{"formula": "Sr2PdAl7", "sg": "P-4m2", "xc": "r2SCAN", "Sr 4d partial density of states at the Fermi level per eV per Sr atom": 0.39, "Pd 4d partial density of states at the Fermi level per eV per Pd atom": 0.20, "Al 3p partial density of states at the Fermi level per eV per Al atom": 0.28}